Calculated properties

1. Tl2HgSiSe4 (space group No. 121): DFT-HSE06 theoretical E_gap 1.32 eV
2. Na2CO3 (space group P63/mmc): DFT-HSE06 theoretical E_gap 4.99 eV